Crystal & Space group & System & measured & Theory & Remark & Result \\
\hline
CuAlS2 & Pmn21 & - & - & PET-MAD-S 1.6 (machine-learned potential) & - & formation energy per atom -0.89 eV/atom \\
PbMg$_4$SeTe$_4$ & R3m & - & - & GGA-PBEsol & - & volume per atom 33.9 A^3/atom \\
zincblende indium monophosphide & F-43m & - & a = 5.86 Å (single crystal, 300 K), density 4787 kg/m³ (cubic -43m) & GGA-PBE & - & a 5.959 Å; density ρ 4.576 g/cm3; mean NN distance 2.580 Å \\
Na$_2$CuP (sodium copper phosphide) & Cmcm & +1.2% uniaxial deformation along [100] & - & PET-MAD-S 1.6 (machine-learned potential) & - & elastic strain energy 0.702 meV per atom; axial stress under uniaxial loading (tensile positive) 0.917 GPa \\
Ba2PbTiO6 & Pmm2 & -1.2% uniaxial strain along [100] & - & r²SCAN & - & largest Pb–ligand distance in the first coordination shell 2.205 Å; mean ε$_{trans}$ 0.330 % \\
Rb$_2$MnOF$_4$ & Cmcm & - & - & r²SCAN & - & net magnetization 0.00 μB/atom \\
CsRbMnHgF$_6$ & P4$_2$/mmc & - & - & PBE+U & - & volume per atom 18.0 A^3/atom \\
HfPtSi$_2$ (hafnium platinum silicide) & Pmc2$_1$ & (010) in-plane biaxial strain of -3.6% & - & PET-OMat-S (machine-learned potential) & - & volume per atom 15.9 A^3/atom \\
HfGeSi$_4$O$_{12}$ & C2 & at p = 9 GPa & - & GGA-PBEsol & - & lattice constant b 4.615 Å; lattice parameter c 10.75 Å; density ρ 4.743 g/cm3; mean NN distance 1.652 Å; minimum first-shell distance around O 1.611 Å; ΔV/V$_0$ -23.39 % \\
TaNbP$_2$ (tantalum niobium phosphide) & Imm2 & - & - & PET-OMat-S (machine-learned potential) & - & volume per atom 16.0 A^3/atom \\
Hf$_5$NbN$_6$ (hafnium niobium nitride) & P-3m1 & - & - & LDA & - & volume per atom 11.0 A^3/atom \\
silicon(IV) oxide (SiO$_2$) & I4$_1$/amd & - & - & r²SCAN & doubtful: it includes the strain energy of another functional's geometry & relative energy vs. the Fddd polymorph 197.3 meV per atom \\